PET-MAD-S 1.6 (machine-learned potential) run on trigonal Nb10Ge7 (space group P-31m, No. 162) finished: volume = 16.8 Å³ per atom
HSE06 run on trigonal Cd7BeS6Se2 (space group P3m1, No. 156) finished: calculated VBM–CBM gap = 1.70 eV
PBEsol run on monoclinic Zr3Ni4Zn2 (space group C2/m, No. 12) finished: ΔHf = -0.37 eV per atom
PET-OMat-S (machine-learned potential) run on trigonal CdHg5S2Te4 (space group P3m1, No. 156) finished: volume = 33.4 Å³ per atom
r2SCAN run on Mg3ZnN2O (space group P4/mmm) finished: G_VRH = 73.27 GPa, Young's modulus (Voigt–Reuss–Hill average) = 185.3 GPa, elastic stiffness coefficient c11 = 279.9 GPa, elastic stiffness coefficient c12 = 19.03 GPa, elastic stiffness coefficient c13 = 65.26 GPa
EAM (force field) run on ZrMo3 (space group Fm-3m), on the lattice of TiMo3 finished: incompressibility = 277 GPa
HSEsol run on hexagonal MnCrB4 (space group P6/mmm, No. 191) (remark: doubtful) finished: volume = 7.8 Å³ per atom
PET-OMat-S (machine-learned potential) run on monoclinic Ge6Se5Te (space group C2/m, No. 12), under an applied pressure of 1 GPa finished: volume = 23.5 Å³ per atom
PBEsol run on CdMg2SSe2 (space group Imm2) finished: calculated VBM–CBM gap = 1.96 eV
HSE06+D3(BJ) run on HfVBr6 (space group P-31m), spins up-up-down finished: magnetic moment = 0.12 μB/atom
r²SCAN+D3(BJ) run on monoclinic C26H12Br4FeO2S12 (space group C2/c, No. 15), +2% equibiaxial strain in (001), other strain components zero finished: magnetic moment = 0.09 μB/atom
WC run on L21 Co2FeAl finished: magnetic moment = 1.24 μB/atom [expt.: saturation moment per atom = 1.3 μB (Heusler, polycrystal, 4.2 K, SQUID magnetometry)]
PBEsol run on Pb8S5Se3 (space group C2/m), C2/m order with 46% unlike pairs finished: energy per atom referenced to the Cm-ordered phase with 42% unlike pairs = -0.981 meV atom⁻¹
PBEsol run on cubic Mg2GeSe4 (space group Fd-3m, No. 227) finished: volume = 22.8 Å³ per atom
HSE06 run on tetragonal YVNO (space group P4/mmm, No. 123) finished: largest atomic spin magnetic moment = 2.520 Bohr magnetons
PBEsol run on monoclinic Ca2Pb4Se3S3 (space group P2/m, No. 10) (remark: without LO-TO splitting) finished: ω_max(Γ) = 234 cm⁻¹